DFT results

When tricarbonyl(trimethylenemethane)ruthenium adsorbed on a full inhibitor layer of 3-hexyne (bound by hexyne + H* → C6H11*; 2.7 per nm²) on amorphous WO3 with 4.1 OH per nm² (a model of tungsten's native oxide) (1.46 nm² cell) is calculated with transition-state theory on optB88-vdW//r2SCAN+rVV10 (remark: not checked against measurements; one patch of a glass that a learned potential made; with estimated vibrations), the Arrhenius activation energy of molecular desorption at 250 °C is 0.77 eV, the log10 of the molecular desorption rate constant in s⁻¹ at 150 °C is 8.3, the log10 of the molecular desorption rate constant in s⁻¹ at 250 °C is 10.1 and the log10 of the molecular desorption rate constant in s⁻¹ at 350 °C is 11.3.
When Si(NCO)4 adsorbed on SiOCH model surface of methylated a-SiO₂ (2.8 Si-CH₃/nm², 1.4 OH/nm²) (1.45 nm² supercell) is calculated with transition-state theory on HSE06-D3(BJ)//r2SCAN+rVV10 (remark: not checked against measurements; one patch of a glass that a learned potential made; the slab may have a lower form), the Arrhenius activation energy of molecular desorption at 250 °C is 0.84 eV, the log10 of the molecular desorption rate constant in s⁻¹ at 150 °C is 9.5, the log10 of the molecular desorption rate constant in s⁻¹ at 250 °C is 11.4 and the log10 of the molecular desorption rate constant in s⁻¹ at 350 °C is 12.7.
We ran transition-state theory on ωB97M-V//r2SCAN+rVV10 on tetrakis(dimethylamido)hafnium adsorbed on a full inhibitor layer of phenol (bound by phenol → C6H5O* + H*; 1.7 per nm²), less one molecule per cell, on a-Si₃N₄ surface bearing 4.3 NH₂ groups and 4.3 NH groups per nm² (1.16 nm² supercell) (remark: not checked against measurements; one patch of a glass that a learned potential made; the slab has a lower form; with estimated vibrations) and found that its Arrhenius activation energy of molecular desorption at 250 °C is 1.21 eV, its log10 of the molecular desorption rate constant in s⁻¹ at 150 °C is 8.5 and its log10 of the molecular desorption rate constant in s⁻¹ at 250 °C is 11.3.
We ran transition-state theory on optB88-vdW//r2SCAN+rVV10 on Co(CO)3(NO) adsorbed on a full inhibitor layer of (dimethylamino)trimethylsilane (bound by SiMe3(NMe2) → SiC5H14N* + ½ H2; 1.9 per nm²), less one molecule per cell, on clean ruthenium (0001) surface (1.57 nm² supercell) (remark: not checked against measurements; with estimated vibrations) and found that its Arrhenius activation energy of molecular desorption at 250 °C is 3.42 eV, its log10 of the molecular desorption rate constant in s⁻¹ at 150 °C is -21.1, its log10 of the molecular desorption rate constant in s⁻¹ at 250 °C is -13.3 and its log10 of the molecular desorption rate constant in s⁻¹ at 350 °C is -8.1.
We ran transition-state theory on ωB97M-V//r2SCAN+rVV10 on TiCl4 adsorbed on a full inhibitor layer of (dimethylamino)trimethylsilane (bound by SiMe3(NMe2) + H* → SiC3H9* + C2H7N; 3.4 per nm²), less one molecule per cell, on amorphous TiO₂ with 4.1 OH/nm² (1.46 nm² supercell) (remark: not checked against measurements; it binds more strongly between the inhibitors; one patch of a glass that a learned potential made; rates may be too high at low temperature; with estimated vibrations) and found that its Arrhenius activation energy of molecular desorption at 250 °C is 1.18 eV, its log10 of the molecular desorption rate constant in s⁻¹ at 150 °C is 4.0, its log10 of the molecular desorption rate constant in s⁻¹ at 250 °C is 6.7 and its log10 of the molecular desorption rate constant in s⁻¹ at 350 °C is 8.5.
When WOCl4 adsorbed on a full inhibitor layer of aniline (bound by aniline + OH* → C6H6N* + H2O; 4.5 per nm²), less one molecule per cell, on amorphous Al₂O₃ with 7.2 OH/nm² (1.11 nm² supercell) is calculated with transition-state theory on r2SCAN+rVV10 (remark: not checked against measurements; one patch of a glass that a learned potential made; the slab has a lower form; with estimated vibrations), the Arrhenius activation energy of molecular desorption at 400 °C is 0.69 eV, the log10(A_des / s⁻¹) for molecular desorption at 400 °C is 17.6, the log10 of the molecular desorption rate constant in s⁻¹ at 250 °C is 10.9 and the log10 of the molecular desorption rate constant in s⁻¹ at 400 °C is 12.4.
When (cyclopentadienyl)tris(dimethylamido)hafnium adsorbed on bare NiAl(110) (0.92 nm² cell) is calculated with transition-state theory on rev-vdW-DF2//r2SCAN+rVV10 (remark: not checked against measurements; crowded by its periodic images), the Arrhenius activation energy of molecular desorption at 250 °C is 1.09 eV, the log10 of the molecular desorption rate constant in s⁻¹ at 150 °C is 10.2 and the log10 of the molecular desorption rate constant in s⁻¹ at 250 °C is 12.7.
When HfCl4 adsorbed on a full inhibitor layer of imidazole (bound by imidazole → C3H3N2* + ½ H2; 6.1 per nm²), less one molecule per cell, on bare Cu(111) (1.48 nm² cell) is calculated with transition-state theory on optB88-vdW//r2SCAN+rVV10 (remark: not checked against measurements; with estimated vibrations), the Arrhenius activation energy of molecular desorption at 250 °C is 0.87 eV, the log10 of the molecular desorption rate constant in s⁻¹ at 150 °C is 6.4, the log10 of the molecular desorption rate constant in s⁻¹ at 250 °C is 8.4 and the log10 of the molecular desorption rate constant in s⁻¹ at 350 °C is 9.8.
When tricarbonyl(trimethylenemethane)ruthenium adsorbed on a full inhibitor layer of pyridine (bound by pyridine → pyridine*; 1.9 per nm²) on amorphous-like RuO₂ layer on Ru(0001) with 3.8 surface OH per nm² (modelling Ru's native oxide) (1.57 nm² supercell) is calculated with transition-state theory on r2SCAN+rVV10 (remark: not checked against measurements; one patch of a glass that a learned potential made; the reference layer relaxed to a lower form; with estimated vibrations), the Arrhenius activation energy of molecular desorption at 250 °C is 0.97 eV, the log10(A_des / s⁻¹) for molecular desorption at 250 °C is 17.6, the log10 of the molecular desorption rate constant in s⁻¹ at 150 °C is 6.0, the log10 of the molecular desorption rate constant in s⁻¹ at 250 °C is 8.2 and the log10 of the molecular desorption rate constant in s⁻¹ at 350 °C is 9.7.
When (benzene)(1,3-cyclohexadiene)ruthenium adsorbed on bare cubic TaN(100), distorted (1.54 nm² supercell) is calculated with transition-state theory on r2SCAN+rVV10 (remark: not checked against measurements; a structure isn't fully relaxed; crowded by its periodic images; the adsorbed molecule has a nearly broken bond; the ideal slab's distortion is peculiar to this cell), the Arrhenius activation energy of molecular desorption at 250 °C is 3.45 eV, the log10(A_des / s⁻¹) for molecular desorption at 250 °C is 20.1, the log10 of the molecular desorption rate constant in s⁻¹ at 150 °C is -21.0, the log10 of the molecular desorption rate constant in s⁻¹ at 250 °C is -13.1, the log10 of the molecular desorption rate constant in s⁻¹ at 350 °C is -7.8 and the log10 of the molecular desorption rate constant in s⁻¹ at 450 °C is -4.0.
When GaCl3 adsorbed on amorphous HfO₂ with 6.7 OH/nm² (1.19 nm² supercell) is calculated with transition-state theory on r2SCAN+rVV10 (remark: not checked against measurements; includes a surface proton's move; one patch of a glass that a learned potential made), the Arrhenius activation energy of molecular desorption at 250 °C is 2.30 eV, the log10(A_des / s⁻¹) for molecular desorption at 250 °C is 17.3, the log10 of the molecular desorption rate constant in s⁻¹ at 150 °C is -10.1, the log10 of the molecular desorption rate constant in s⁻¹ at 250 °C is -4.8, the log10 of the molecular desorption rate constant in s⁻¹ at 350 °C is -1.3 and the log10 of the molecular desorption rate constant in s⁻¹ at 450 °C is 1.3.
When MoCl5 adsorbed on a full inhibitor layer of 3-hexyne (bound by hexyne → C6H9* + H*; 2.6 per nm²), less one molecule per cell, on clean C54-TiSi₂(001) (1.57 nm² supercell) is calculated with transition-state theory on rev-vdW-DF2//r2SCAN+rVV10 (remark: not checked against measurements; the slab has a lower form; with estimated vibrations), the Arrhenius activation energy of molecular desorption at 400 °C is 5.70 eV, the log10 of the molecular desorption rate constant in s⁻¹ at 250 °C is -35.5, the log10 of the molecular desorption rate constant in s⁻¹ at 400 °C is -23.3 and the log10 of the molecular desorption rate constant in s⁻¹ at 550 °C is -15.5.